Calculated properties

When In2SeS (Cm) (-1% uniaxial strain along [010]) is calculated with TASK, the theoretical band gap is 2.07 eV.